DFT results

The nearest metal to an H on metal at an O vacancy holding two H (charge 0) in amorphous In-Ga-Zn oxide (In:Ga:Zn = 5:1:6) was studied in HSE06 ΔSCF on r2SCAN geometries (remark: not checked against measurements; a learned potential made the glass; most sites include a lasting rearrangement of the glass), where its core-level In 3d binding-energy shift (relative to its element's mean in the defect-free film, mean over 4 sites where that is In) equals -0.01 eV, its core-level In 3d binding-energy shift (relative to its element's mean in the defect-free film, lowest of 4 sites where that is In) equals -0.19 eV, its core-level In 3d binding-energy shift (relative to its element's mean in the defect-free film, highest of 4 sites where that is In) equals 0.13 eV and its scatter (1σ) of the core-level In 3d binding-energy shift (over 4 sites where that is In) equals 0.14 eV.
Within LAK ΔSCF on r2SCAN geometries, an In atom (with a share of the trapped electrons; neighbours O at 2.10, 2.20 and 2.21 Å; nearest metal In at 2.86 Å; 1.7 Å from the defect) at an O vacancy with one H 3.1 Å away (charge -1; as H on metal; the missing O was bonded to 1 In, 1 Ga and 2 Zn; the metals nearest to the vacant site are In at 1.7 Å, In at 2.1 Å, Zn at 2.2 Å, Ga at 2.7 Å and Zn at 3.2 Å) in amorphous InGaZnO_x (In/Ga/Zn molar ratio 1/1/2) (remark: not checked against measurements; a learned potential made the glass; metals trap two of the electrons, and in HSE06 such forms are almost never as stable as charge +1; includes a lasting rearrangement of the glass; without the cell's charged background, about 0.2 eV higher per unit of positive charge) is found to have a core-level In 3d binding-energy shift (relative to its element's mean in the defect-free film) of -0.18 eV.
An In atom (with a share of the trapped electrons; neighbours O at 2.08, 2.11, 2.50 and 2.56 Å; nearest metal In at 2.97 Å; 1.64 Å from the defect) at an O vacancy (charge 0; the missing O was bonded to 4 In; nearest metals In at 1.6 Å, In at 2.2 Å, In at 2.2 Å, In at 2.6 Å and In at 3.6 Å) in amorphous In-Ga oxide (In:Ga = 2:1) was studied in HSE06 ΔSCF on r2SCAN geometries (remark: not checked against measurements; a learned potential made the glass), where its core-level In 3d binding-energy shift (relative to its element's mean in the defect-free film) equals -0.29 eV.
Within HSE06 ΔSCF on r2SCAN geometries, an In atom (neighbours O at 2.05, 2.11, 2.12, 2.20 and 2.33 Å; nearest metal Zn at 3.03 Å; 2.74 Å from the defect) at interstitial H (charge +1; as a hydroxyl; nearest metals In at 2.6 Å, In at 2.6 Å, In at 2.7 Å, Zn at 2.8 Å and Zn at 2.9 Å) in amorphous oxide of In and Zn in the atomic ratio 2:1 (remark: not checked against measurements; a learned potential made the glass; without the cell's charged background, about 0.2 eV higher per unit of positive charge) is found to have a core-level In 3d binding-energy shift (relative to its element's mean in the defect-free film) of 0.33 eV.
Within HSE06 ΔSCF on r2SCAN geometries, an In atom (neighbours O at 2.10, 2.17, 2.20 and 2.23 Å; H at 1.75 Å; nearest metal In at 3.02 Å; 1.75 Å from the defect) at an O vacancy holding one H (charge -1; as H on metal; the missing O was bonded to 4 In; nearest metals In at 1.9 Å, In at 2.0 Å, In at 2.3 Å, In at 2.9 Å and Zn at 3.7 Å) in amorphous oxide of In and Zn in the atomic ratio 5:1 (remark: not checked against measurements; a learned potential made the glass; it may ionize in a larger cell; metals trap two of the electrons, and in HSE06 such forms are almost never as stable as charge +1; without the cell's charged background, about 0.2 eV higher per unit of positive charge) is found to have a core-level In 3d binding-energy shift (relative to its element's mean in the defect-free film) of -0.40 eV.
Within HSE06 ΔSCF on r2SCAN geometries, an In atom (neighbours O at 2.10, 2.10, 2.31, 2.32 and 2.48 Å; H at 1.85 Å; nearest metal In at 3.25 Å; 1.85 Å from the defect) at an O vacancy holding one H (charge +1; as H on metal; the missing O was bonded to 4 In; nearest metals In at 2.3 Å, In at 2.4 Å, In at 2.5 Å, In at 2.5 Å and In at 3.0 Å) in amorphous In2O3 (remark: not checked against measurements; a learned potential made the glass; without the cell's charged background, about 0.2 eV higher per unit of positive charge) is found to have a core-level In 3d binding-energy shift (relative to its element's mean in the defect-free film) of 0.09 eV.
Within PBEsol ΔSCF on HSE06 geometries, an In atom (bonded to 5 O at 2.09 to 2.25 Å; 2.4 Å from the defect's centre; 0.5 Å into the amorphous In3GaZn2O8 from the interface) at an O vacancy with added 2 H (charge +4; 2.1 Å into the amorphous In3GaZn2O8 from the interface) in a stack of amorphous HfO2 on an amorphous In3GaZn2O8 substrate (remark: atoms' shifts narrowly missed their lab check; one small model of the interface; includes a wider rearrangement of the stack; the passivant doesn't stay bonded at the defect; a final state kept from drawing electrons into an empty level) is found to have a core-level In 3d binding-energy shift (relative to the same atom without the defect) of 1.21 eV, an initial-state part of the In 3d shift (relative to the same atom without the defect) of 1.25 eV and a final-state (screening) part of the In 3d shift (relative to the same atom without the defect) of -0.04 eV.
An In atom (with a share of the trapped electrons; neighbours O at 2.08, 2.17 and 2.19 Å; nearest metal In at 2.93 Å; 2.66 Å from the defect) at interstitial H (charge -1; as a hydroxyl; nearest metals In at 2.6 Å, In at 2.6 Å, In at 2.7 Å, In at 2.8 Å and In at 3.1 Å) in amorphous InGaZnO_x (In/Ga/Zn molar ratio 10/1/1) was studied in HSE06 ΔSCF on r2SCAN geometries (remark: not checked against measurements; a learned potential made the glass; it may ionize in a larger cell; metals trap two of the electrons, and in HSE06 such forms are almost never as stable as charge +1; without the cell's charged background, about 0.2 eV higher per unit of positive charge), where its core-level In 3d binding-energy shift (relative to its element's mean in the defect-free film) equals -0.15 eV.
Within HSE06 ΔSCF on r2SCAN geometries, an In atom (with a share of the trapped electrons; neighbours O at 2.12, 2.18, 2.18, 2.30 and 2.45 Å; nearest metal Ga at 3.12 Å; 2.07 Å from the defect) at an O vacancy (charge 0; the missing O was bonded to 2 In and 1 Ga; nearest metals In at 1.9 Å, In at 2.1 Å, Ga at 2.1 Å, In at 3.4 Å and In at 3.5 Å) in amorphous oxide of In and Ga in the atomic ratio 3:1 (remark: not checked against measurements; a learned potential made the glass; it may ionize in a larger cell) is found to have a core-level In 3d binding-energy shift (relative to its element's mean in the defect-free film) of -0.33 eV.
Within PBEsol ΔSCF on HSE06 geometries, an In atom (bonded to 6 O at 2.09 to 2.41 Å; 3.0 Å from the defect's centre; 2.0 Å into the amorphous InGa3Zn2O8 from the interface) at a Ga vacancy with added H (charge -2; 3.0 Å into the amorphous InGa3Zn2O8 from the interface) in a stack of amorphous HfO2 on an amorphous InGa3Zn2O8 substrate (remark: atoms' shifts narrowly missed their lab check; one small model of the interface; includes a wider rearrangement of the stack; an unsure alignment) is found to have a core-level In 3d binding-energy shift (relative to the same atom without the defect) of -0.38 eV, an initial-state part of the In 3d shift (relative to the same atom without the defect) of -0.38 eV and a final-state (screening) part of the In 3d shift (relative to the same atom without the defect) of 0.00 eV.
Within LAK ΔSCF on r2SCAN geometries, an In atom (neighbours O at 2.09, 2.12, 2.22 and 2.31 Å; H at 1.75 Å; nearest metal In at 3.13 Å; 1.75 Å from the defect) at an O vacancy holding two H (charge +2; as one H on metal and a hydroxyl; the missing O was bonded to 3 In and 1 Zn; nearest metals Zn at 1.7 Å, In at 2.0 Å, In at 2.6 Å, In at 3.0 Å and In at 3.6 Å) in amorphous oxide of In and Zn in the atomic ratio 1:3 (remark: not checked against measurements; a learned potential made the glass; without the cell's charged background, about 0.2 eV higher per unit of positive charge) is found to have a core-level In 3d binding-energy shift (relative to its element's mean in the defect-free film) of -0.01 eV.
An In atom (with a share of the trapped electrons; neighbours O at 2.12, 2.14, 2.30 and 2.37 Å; nearest metal In at 2.87 Å; 1.69 Å from the defect) at an O vacancy with one H 4.0 Å away (charge -1; as H on metal; the missing O was bonded to 2 In and 2 Zn; the metals nearest to the vacant site are In at 1.3 Å, In at 1.7 Å, In at 2.8 Å, Zn at 3.8 Å and Ga at 3.8 Å) in amorphous InGaZnO_x (In/Ga/Zn molar ratio 3/1/2) was studied in r2SCAN ΔSCF (remark: not checked against measurements; a learned potential made the glass; metals trap two of the electrons, and in HSE06 such forms are almost never as stable as charge +1; without the cell's charged background, about 0.2 eV higher per unit of positive charge), where its core-level In 3d binding-energy shift (relative to its element's mean in the defect-free film) equals -0.34 eV.